First-principles data

Cu2GeSiO6 (Pmma) by r2SCAN+U → compression modulus 51 GPa
Cr4NbW2O14 (P42nm) by r2SCAN+U → compression modulus 234 GPa